DFT (PBEsol) predicts that randomly distributed F interstitials in Ta (Im-3m) (12.0 defects per 100 lattice sites) (remark: not fully relaxed) has a density ρ of 16.2 g/cm3 and a volumetric strain with respect to the ideal crystal with an equal number of sites (error bar of at least 0.5 percentage points) of 6.8 %.
r2SCAN on HSE06 geometries predicts that F on O's site next to interstitial H in theta-Al2O3 (C2/m) (charge -1, spin 1/2, on the O site with 3 Al at a mean 1.83 Å, about C1 symmetry, nucleus: Al with 4 O at 1.78 to 1.83 Å, 2.61 Å from the atom with the most spin) (remark: this charge is never the stable one) has a ²⁷Al quadrupolar coupling constant of 3.75 MHz and an atomic spin population (Voronoi partitioning) of 0.178 electrons.
r2SCAN+rVV10 gives a vacuum-separated Hf0.5Zr0.5O2 (001) slab containing 6 cation planes and constructed from the non-centrosymmetric orthorhombic structure (space group Pca2_1) (polarization along c, alternating Hf and Zr planes, 1×2 surface cell, 2 × (OH⁻ on +P, H⁺ on −P), 2 Sc on Hf sites and 1 O vacancy per 53 Å² cell, dopants in the surface cation layer on the −P side) (remark: not checked against measurements) a Sc substitution energy, bixbyite-structure Sc2O3 consumed and monoclinic HfO2 produced of -0.291 eV per Sc.
LAK on r2SCAN geometries predicts that an O atom (bonded to 2 In and 1 Ga; 3.06 Å from the defect) at an O vacancy with one H 3.2 Å away (charge -1; as H on metal; the missing O was bonded to 1 In and 2 Ga; the metals nearest to the vacant site are In at 1.7 Å, Ga at 1.7 Å, Ga at 2.2 Å, Ga at 2.6 Å and Ga at 3.5 Å) in In-Ga-O in the amorphous phase (In:Ga at. ratio 1:1) (remark: such values missed their lab check; a learned potential made the glass; metals trap two of the electrons, and in HSE06 such forms are almost never as stable as charge +1; includes a lasting rearrangement of the glass) has a ¹⁷O quadrupolar coupling constant C_Q of 5.02 MHz.
DFT (LDA) gives antipolar orthorhombic Pbca ZrO2 with a beryllium cation fraction of 3.12% and a compensating oxygen-vacancy concentration of 1.56% of O sites (lattice-matched to the polar phase's (111) plane under +2% biaxial strain, own minimum-energy orientation, cation disorder from a single Zr31BeO63 SQS) (remark: not checked against measurements) a pseudocubic lattice parameter, shortest axis of 5.042 Å, a b_pc (a_pc ≤ b_pc ≤ c_pc) of 5.076 Å and a longest pseudocubic lattice constant of 5.262 Å.
DD-r2SCAN gives the Fe_{Ga}–H_{i} center in wurtzite GaN (most stable configuration of each charge state) (remark: not checked against measurements) a (+1/0) thermodynamic transition level above the valence band edge of 1.68 eV, a shift per unit pressure of the (+1/0) defect level measured from the valence band edge, E_T − E_V of 3 meV/GPa and a rate of change with pressure of E_C − E_T for the (+1/0) level of 35 meV/GPa.
ωB97M-V/SMD//B3LYP-D4 gives Ge–O bond cleavage in Ge(OH)3-OSiH3 (a cluster model of SiGe oxide) by HF in aqueous solution (plus 4 explicit H2O, etchant conc. 1 M, proceeding associatively) (remark: this method missed its lab check) a G(product complex) − G(separated reactants) at 25 °C of 22.1 kJ/mol.
transition-state theory on r2SCAN+rVV10 gives a single Sn adatom on unpassivated W-terminated WC(0001) (remark: this method missed its lab check on barriers) a hopping rate per path in the easiest direction at 25 °C of 1.1e+09 s⁻¹, a hopping rate per path in the easiest direction at 100 °C of 4.4e+09 s⁻¹, a hopping rate per path in the easiest direction at 250 °C of 2.2e+10 s⁻¹ and a hopping rate per path in the easiest direction at 400 °C of 5.3e+10 s⁻¹.
r2SCAN+rVV10 gives Ti-doped polar orthorhombic Hf0.5Zr0.5O2 (Pca2₁) with Ti on 12.5% of cation sites (lattice-matched to the polar phase's (001) plane under -2% biaxial strain, own minimum-energy orientation, cation disorder from a single Hf14Zr14Ti4O64 SQS) an O effective coordination number of 3.3 and a mean bond distance of O to its bonded neighbours of 2.111 Å.
r2SCAN+rVV10 predicts that the Ru(10-10) surface carrying 6.5 adsorbed hydrogen atoms per nm², with no termination before adsorption (in-plane supercell area: 0.92 nm2) (remark: from a provisional projection; its electronic state is in doubt; r2SCAN+rVV10's magnetism here may be an artefact) has an arithmetic mean of the H-Ru ICOHP over added H atoms bonded to 2 Ru of -2.13 eV and an average H–Ru ICOBI of added H atoms coordinated to 2 Ru of 0.33.
transition-state theory with Eckart tunneling on r2SCAN-D4//ωB97X-D3(BJ) predicts that the gas-phase protolysis Si(OCH3)4 + CH3CH2OH → Si(OCH2CH3)(OCH3)3 + CH3OH (remark: the same calculation in ωB97M-V missed its lab check on rates) has a log₁₀[k_∞(100 °C)/(cm³ molec⁻¹ s⁻¹)] of -26.6, a log₁₀[k_∞(200 °C)/(cm³ molec⁻¹ s⁻¹)] of -24.3, a log₁₀[k_∞(300 °C)/(cm³ molec⁻¹ s⁻¹)] of -22.7 and a log₁₀[k_∞(400 °C)/(cm³ molec⁻¹ s⁻¹)] of -21.6.
rev-vdW-DF2 gives SiH3SiHSiH3 on a NiSi(010) surface terminated by both Ni and Si atoms (indexed with b < a < c) (remark: the surface itself rearranges; an adsorbate has partly split; some starts fell apart, so it may be short-lived) a longest silicon-silicon bond length in the adsorbate of 2.90 Å.